First-principles data

Calculations on an O atom (bonded to 1 In, 1 Ga and 2 Zn; to 1 In, 1 Ga and 1 Zn without the defect; 3.79 Å from the defect) at interstitial H (charge +1; as a hydroxyl; nearest metals Zn at 2.3 Å, Zn at 2.6 Å, Zn at 2.6 Å, Zn at 2.7 Å and Ga at 2.8 Å) in InGaZnO4 in the amorphous phase with r²SCAN (remark: such values missed their lab check; a learned potential made the glass) yield a nuclear quadrupole coupling constant C_Q of ¹⁷O of 2.10 MHz and an electric field gradient asymmetry parameter of 0.54.